Calculated properties

Calculations on In3NSb2 [#156] with r²SCAN yield a density ρ of 5.926 g/cc, an average nearest-neighbor distance ⟨dNN⟩ of 2.507 Å, a cell parameter a of 4.255 Å, a cell length c of 10.76 Å and a mean bond length between the Sb site and its 4 nearest neighbours of 2.773 Å.
Calculations on CuAl3 [#123] with GGA-PBE yield a density ρ of 3.965 g/cc, an average nearest-neighbor distance ⟨dNN⟩ of 2.674 Å, a cell parameter a of 2.801 Å, a cell length c of 7.711 Å and a closest interatomic contact involving copper of 2.631 Å.